Q: What does DFT (r2SCAN) give for tetragonal intermetallic Mn₃Al₅(101) (I4/mmm, No. 139) (outermost layer half a plane of Mn, subsurface Al)?
A: The moment within spheres of topmost atoms (Mn) is 3.63 μB.

Task: estimate the DFT (r2SCAN) result for the (110) surface of Fe2VGa (Fm-3m) (ending in Fe2VGa over Fe2VGa).
Answer: moment within spheres of topmost atoms (Fe) 2.69 μB

Task: estimate the r²SCAN+U result for α-FeHO₂(100) (outermost layer O, subsurface H).
Answer: moment within spheres of topmost atoms (Fe) 3.84 μB

Q: What does DFT (r2SCAN) give for the (110) surface of Heusler Ru2MnGa (Fm-3m) (ending in Ru2MnGa over Ru2MnGa)?
A: The moment within spheres of topmost atoms (Mn) is 3.63 μB.

Task: estimate the r²SCAN+U result for monoclinic Fe₂O₉S₂(110) (C2/m, No. 12) (outermost layer half a plane of O, subsurface O, S, half a plane of O and Fe).
Answer: moment within spheres of topmost atoms (Fe) 3.72 μB

Q: What does DFT (r2SCAN) give for the (001) surface of Gd2Zn(SO4)2(TeO3)2 (P-1) (ending in half a plane of Zn over O)?
A: The moment within spheres of topmost atoms (Gd) is 6.84 μB.

Q: What does DFT (r2SCAN) give for cubic intermetallic CrIr₃(110) (Pm3̄m, No. 221) (outermost layer half a plane of CrIr, subsurface 2 Ir)?
A: The moment within spheres of topmost atoms (Ir) is 0.35 μB and the moment within spheres of topmost atoms (Cr) is 3.24 μB.

Task: estimate the r²SCAN+U result for clinopyroxene Ge₂NaO₆V(110) (outermost layer GeO, subsurface O).
Answer: moment within spheres of topmost atoms (V) 0.71 μB

Task: estimate the DFT (r2SCAN) result for A15 IrTi₃(110) (outermost layer half a plane of Ti, subsurface Ti and Ir).
Answer: moment within spheres of topmost atoms (Ti) 0.06 μB

Task: estimate the r²SCAN+U result for orthorhombic O₅PRbV(010) (P2₁2₁2₁, No. 19) (outermost layer O, subsurface P, 2 O and O).
Answer: moment within spheres of topmost atoms (V) 0.71 μB

Task: estimate the r²SCAN+rVV10 result for the (11-20) surface of K6CoSe4 (P63mc) (ending in K over KSe).
Answer: moment within spheres of topmost atoms (Co) 2.44 μB

Task: estimate the r²SCAN+U result for trigonal barium manganese niobium oxide Ba₃MnNb₂O₉(011̄2) (P3̄m1, No. 164) (outermost layer half a plane of O, subsurface BaNbO).
Answer: moment within spheres of topmost atoms (Mn) 4.13 μB

Q: What does r²SCAN+U give for the (100) surface of V2O3 (C2/c) (ending in O over V)?
A: The moment within spheres of topmost atoms (V) is 1.43 μB.

Q: What does r²SCAN+U give for the (100) surface of Y2MnO4(AsO4) (I-4m2) (ending in 2 O over Y2MnO4As)?
A: The moment within spheres of topmost atoms (Mn) is 1.52 μB.

Task: estimate the DFT (r2SCAN) result for the (100) surface of monoclinic Gd2O3 (C2/m) (ending in half a plane of O over GdO).
Answer: moment within spheres of topmost atoms (Gd) 6.80 μB

Q: What does DFT (r2SCAN) give for tetragonal magnesium chromium rhodium boride Mg₂CrRh₅B₂(110) (P4/mbm, No. 127) (outermost layer half a plane of Cr, subsurface MgRh₂)?
A: The moment within spheres of topmost atoms (Cr) is 3.69 μB.

Task: estimate the DFT (r2SCAN) result for tetragonal intermetallic Co₂Ni₃Cu(100) (P4/mmm, No. 123) (outermost layer half a plane of Ni, subsurface Co₂Cu).
Answer: moment within spheres of topmost atoms (Ni) 0.82 μB and moment within spheres of topmost atoms (Co) 2.06 μB

Q: What does DFT (r2SCAN) give for rhombohedral iron rhodium germanide FeRh₄Ge₂(011̄2) (R3̄m, No. 166) (outermost layer half a plane of Fe, subsurface 2 Rh)?
A: The moment within spheres of topmost atoms (Fe) is 3.36 μB and the moment within spheres of topmost atoms (Rh) is 0.35 μB.

Q: What does DFT (r2SCAN) give for L12 Fe₃Ge(110) (outermost layer half a plane of Fe, subsurface FeGe)?
A: The moment within spheres of topmost atoms (Fe) is 2.95 μB.

Task: estimate the DFT (r2SCAN) result for triclinic CuGd₂O₁₄S₂Te₂(001) (P1̄, No. 2) (outermost layer Gd, subsurface O).
Answer: moment within spheres of topmost atoms (Gd) 6.85 μB and moment within spheres of topmost atoms (Cu) 0.68 μB

Task: estimate the r²SCAN+U result for triclinic copper nickel oxide CuNi₉O₁₀(120) (P1̄, No. 2) (outermost layer O, subsurface CuNi₉O₈).
Answer: moment within spheres of topmost atoms (Ni) 1.65 μB and moment within spheres of topmost atoms (Cu) 0.62 μB

Q: What does DFT (r2SCAN) give for monoclinic calcium silver iridium fluoride CaAg₂IrF₈(101̄) (P2/m, No. 10) (outermost layer 2 F, subsurface F)?
A: The moment within spheres of topmost atoms (Ir) is 0.43 μB.

Q: What does DFT (r2SCAN) give for tetragonal yttrium magnesium iron carbide Y₂MgFeC(001) (P4/mmm, No. 123) (outermost layer half a plane of MgFe, subsurface Y₂C)?
A: The moment within spheres of topmost atoms (Fe) is 2.44 μB.

Q: What does DFT (r2SCAN) give for tetragonal F₂Fe₂OSe₂Sr₂(101) (I4/mmm, No. 139) (outermost layer half a plane of Fe, subsurface Se)?
A: The moment within spheres of topmost atoms (Fe) is 2.91 μB.

Q: What does r²SCAN+rVV10 give for orthorhombic barium iron sulfide Ba₅Fe₄S₁₁(100) (Pmn2₁, No. 31) (outermost layer S, subsurface Ba and BaS)?
A: The moment within spheres of topmost atoms (Fe) is 3.48 μB.

Task: estimate the DFT (r2SCAN) result for the (100) surface of ScFeSi (Pnma) (ending in Sc over Fe).
Answer: moment within spheres of topmost atoms (Fe) 2.10 μB

Q: What does DFT (r2SCAN) give for tetragonal intermetallic FeCo₃Ga₂(110) (P4/mmm, No. 123) (outermost layer FeCo₃Ga₂, subsurface FeCo₃Ga₂)?
A: The moment within spheres of topmost atoms (Fe) is 3.11 μB and the moment within spheres of topmost atoms (Co) is 1.61 μB.

Task: estimate the DFT (r2SCAN) result for the (102) surface of ZrCuSiAs-type LaMnAsO (P4/nmm) (ending in MnO over As).
Answer: moment within spheres of topmost atoms (Mn) 4.06 μB

Q: What does DFT (r2SCAN) give for tetragonal intermetallic CrNi₂Ir(112) (I4̄m2, No. 119) (outermost layer CrNi₂Ir, subsurface CrNi₂Ir)?
A: The moment within spheres of topmost atoms (Cr) is 2.99 μB and the moment within spheres of topmost atoms (Ni) is 0.55 μB.

Q: What does DFT (r2SCAN) give for cubic intermetallic Fe₅Al₈(110) (I4̄3m, No. 217) (outermost layer Al, subsurface Fe₃Al₂)?
A: The moment within spheres of topmost atoms (Fe) is 2.50 μB.

Task: estimate the DFT (r2SCAN) result for tetragonal copper manganese iron sulfide CuMnFeS₄(100) (P4₁22, No. 91) (outermost layer half a plane of S, subsurface half a plane of Mn, half a plane of S and Cu₂MnFeS₄).
Answer: moment within spheres of topmost atoms (Mn) 3.22 μB and moment within spheres of topmost atoms (Fe) 2.83 μB

Q: What does DFT (r2SCAN) give for the (110) surface of marcasite-type NiSe2 (Pnnm) (ending in Se over Se and 2 Ni)?
A: The moment within spheres of topmost atoms (Ni) is 0.60 μB.